First-principles data

According to HSEsol, the (10-10) surface of Y2MnGa3 [P63/mmc] (9.5 Å film) (remark: doubtful: it includes the strain energy of another functional's geometry) has a surface formation energy of 1.26 J m-2.

At the DFT-r2SCAN level, Ag$_{8}$Ge [I4/mmm, No. 139] shows a calculated band-gap energy of 0.00 eV.